First-principles data

Compound & Symmetry & System & Method & Remark & Result \\
\hline
Lu5Cr2In4 & Pbam, #55 & - & PBE & - & calculated Eg sampled on the k-grid (possibly larger than the full-zone gap, set to 0 when less than 0.1 eV) 0.00 eV \\
InGaNAs & P3m1, #156 & - & PBEsol & doubtful: it includes the strain energy of another functional's geometry & formation enthalpy 0.18 eV atom⁻¹ \\
Al8C3N4 & R-3m, #166 & pressure: 10 GPa & PBE & - & density of electronic states g(E) within roughly 0.4 eV on either side of the Fermi level 0.095 states/eV per atom \\
hexagonal FeGe & - & ferromagnetic configuration & r²SCAN & doubtful: it includes the strain energy of another functional's geometry & formation enthalpy 0.01 eV atom⁻¹ \\
WCo3Si8 & Cmmm, #65 & - & PBEsol & doubtful: it includes the strain energy of another functional's geometry & formation enthalpy -0.29 eV atom⁻¹ \\
Sr2ScTaO6 & P4/mmm & - & PBEsol & - & calculated minimum vertical band gap 1.396 eV \\
Cu & Fm-3m, #225 & - & PBEsol & - & density of electronic states g(E) within roughly 0.2 eV on either side of the Fermi level 0.297 states/eV per atom; Fermi-surface average of vF 10.95 10⁵ m/s \\
BiGaN2 & R-3m & - & optB88-vdW & - & density of electronic states g(E) within roughly 0.2 eV on either side of the Fermi level 0.066 states/eV per atom \\